DFT results

When BaPdAl4 in Cmcm is calculated with r2SCAN meta-GGA, the heat of formation is -0.4 eV/atom.

When Sr2AcSbO6 in P21/c is calculated with r2SCAN meta-GGA, the heat of formation is -2.8 eV/atom.